DFT results

r²SCAN run on Zn2Cu2Ba3P4 [#164] finished: D(EF) = 0.063 per eV per atom